Calculated properties

* Cu3IrGa8 in Pm-3m: hybrid DFT (HSE06) longitudinal acoustic velocity (polycrystalline average) 4.197 km s⁻¹, transverse elastic wave velocity in the polycrystal 2.144 km s⁻¹, θ<sub>D</sub> from the mean sound velocity 280.7 K
* orthorhombic ordered Co<sub>2</sub>Si<sub>0.5</sub>Ge<sub>0.5</sub> in Pmc2<sub>1</sub>: DFT-PBEsol longitudinal acoustic velocity (polycrystalline average) 6.548 km s⁻¹, transverse elastic wave velocity in the polycrystal 3.489 km s⁻¹, θ<sub>D</sub> from the mean sound velocity 527.1 K
* cubic BaPbGe<sub>2</sub>O<sub>6</sub> in Fm-3m: MACE-MPA-0 (machine-learned potential) longitudinal acoustic velocity (polycrystalline average) 5.951 km s⁻¹, transverse elastic wave velocity in the polycrystal 3.385 km s⁻¹, θ<sub>D</sub> from the mean sound velocity 485.1 K
* hcp Al in P6<sub>3</sub>/mmc: DFT (LDA) longitudinal acoustic velocity (polycrystalline average) 6.148 km s⁻¹, transverse elastic wave velocity in the polycrystal 2.707 km s⁻¹, θ<sub>D</sub> from the mean sound velocity 362.6 K [expt.: Al (Fm-3m): longitudinal speed of sound = 6260 m/s (from measured elastic properties), transverse speed of sound = 3.1 km/s (torsion wave in bar), Debye temperature = 428 K (low-temperature value)]